First-principles data

formula & space group & system & method & r2SCAN+vdW rms vibrational amplitude of Sb per Cartesian direction at 298 K [Å] \\
\hline
pyrite-type platinum diantimonide & Pa$\bar{3}$ & element: Sb & r²SCAN+rVV10, harmonic & 0.066 \\